Computed values

RhPt2Bi4 in C2/m, (001) surface, 12.1 Å film
functional: PBEsol
D(E) averaged from about 0.2 eV below to about 0.2 eV above E<sub>F</sub>: 0.587 states/eV per atom